DFT results

Formula; Symmetry; Case; Functional; Remark; Result; measured
Pt3HfSi4; Pm; -; SCAN; -; density of states within about 0.2 eV of the Fermi level 0.447 states/eV per atom; -
SnZnO2; P4mm; -; LDA; -; calculated band gap 1.41 eV; -
rutile VO2; P42/mnm; -; PET-OMat-S (machine-learned potential); "doubtful: it relaxed to a cell whose proportions differ from the given one's by over 8%; without LO-TO splitting"; highest zone-center phonon 768 cm-1; VO2 (low-temperature phase, P21/c): highest zone-centre phonon 710 cm⁻¹ (infrared-active, E perpendicular to a_m, infrared spectroscopy)
ZnCd5S5Se; P2; -; r2SCAN; -; formation energy -0.81 eV/atom; -
Al3B4N7; Cm; -; rVV10; -; calculated smallest direct gap 3.252 eV; -
VTiZr2Si8; P2; -; PBE; doubtful: it includes the strain energy of another functional's geometry; formation energy -0.49 eV/atom; -
LiInO; P4/mmm; ε_biax = +1.6% in the (110) plane; LDA; -; lowest optical phonon at the zone centre (negative if imaginary) 88.22 cm⁻¹; -
MgRuO3; R-3; on the lattice of MgFeO3; rev-vdW-DF2; doubtful: the average over energy may be far from the value at the Fermi level itself, and can even change the other way; density of states within about 0.2 eV of the Fermi level 0.705 states/eV per atom; -
Y2O3; P21/m; ε_biax = -0.75% in the (010) plane; LDA; -; "hole mass (harmonic mean over directions) 1.147 m_e; energy relative to the unstrained cell 1.715 meV/atom; mean in-plane stress, positive in tension -2.836 GPa"; -
TiPbO2Te; Pmm2; -; rev-vdW-DF2; -; density of states within about 0.2 eV of the Fermi level 0.107 states/eV per atom; -
PtCoFe; I4mm; lattice parameters set to FeCoNi values; PBE; -; "mean distance to the nearest neighbour 2.439 Å; mean distance from the Pt site to its 12 nearest neighbours 2.552 Å"; -
GaCuS2; P3m1; -; PBEsol; -; calculated band gap 0.00 eV; GaCuS2 (chalcopyrite, I-42d): band gap 2.49 eV (direct)
rhombohedral TiBaO3; -; -1.5% [0001] uniaxial strain; PW91; -; calculated smallest direct gap 2.877 eV; unstrained TiBaO3 (P4mm): smallest direct gap 3.05 eV (298 K, optical absorption)
LiCsO; Cmcm; -; PBE+U+D3; -; volume 25.9 Å³/atom; -
Co2Ir; P-3m1; ε_biax = +0.8% in the (0001) plane; PBEsol; -; "density of states within about 0.2 eV of the Fermi level 0.975 states/eV per atom; spin polarisation near the Fermi level -20.09 %; largest spin moment on one atom 1.659 μB; energy relative to the unstrained cell 2.642 meV/atom; mean in-plane stress, positive in tension 4.490 GPa"; -
AlMn2W; Fm-3m; -; PBE; -; volume 12.8 Å³/atom; -